DFT results

compound & space group & case & functional & result \\
\hline
SnGeSi6 & P-42m & - & PBE & cell parameter a 5.643 Å; lattice parameter c 5.652 Å; density ρ 3.321 g/cc; average nearest-neighbour interatomic distance 2.422 Å; d_min(Ge–first shell) 2.440 Å; maximum distance from Ge to its first-shell neighbors 2.440 Å \\
La2CoTiO6 & P4/mmm & - & PBEsol & cell parameter a 3.873 Å; lattice parameter c 7.578 Å; density ρ 7.022 g/cc; average nearest-neighbour interatomic distance 2.050 Å \\
Cu3TaSe2S2 & Cmm2 & - & r2SCAN & cell parameter a 7.773 Å; lattice parameter b 8.023 Å; lattice parameter c 5.578 Å; density ρ 5.668 g/cc; average nearest-neighbour interatomic distance 2.351 Å \\
Sr2NbPbO6 & P4/mmm & - & PBEsol & cell parameter a 4.166 Å; lattice parameter c 8.428 Å; density ρ 6.486 g/cc; average nearest-neighbour interatomic distance 2.206 Å \\
EuGeN2 & P3m1 & - & PBEsol & cell parameter a 3.473 Å; lattice parameter c 5.881 Å; density ρ 6.828 g/cc; average nearest-neighbour interatomic distance 1.988 Å; d_min(Eu–first shell) 2.255 Å; maximum distance from Eu to its first-shell neighbors 2.489 Å \\
BaSrZrRuO6 & Pmmm & - & PBEsol & cell parameter a 4.036 Å; lattice parameter b 5.714 Å; lattice parameter c 5.754 Å; density ρ 6.422 g/cc; average nearest-neighbour interatomic distance 2.166 Å \\
In2Ga3AlAs6 & Cm & under uniaxial strain of +1% in the [100] direction & PBEsol & cell parameter a 13.76 Å; lattice parameter b 4.098 Å; lattice parameter c 11.61 Å; density ρ 5.142 g/cc; average nearest-neighbour interatomic distance 2.484 Å; d_min(As–first shell) 2.432 Å \\
MnCoTe2 & Pmma & - & PBEsol & cell parameter a 5.284 Å; lattice parameter b 3.886 Å; lattice parameter c 6.923 Å; density ρ 8.622 g/cc; average nearest-neighbour interatomic distance 2.594 Å; d_min(Te–first shell) 2.568 Å \\